First-principles data

## InGaNSb [P3m1, #156], -1% biaxial strain in the (0001) plane
DFT (LDA) results
remark: doubtful
average vF: 4.410 10⁵ m/s
strain energy: 2.028 meV atom⁻¹

## PbZnS₂ [R3̄m, #166]
PET-OMat-S (machine-learned potential) results
elastic stiffness c44: 22.60 GPa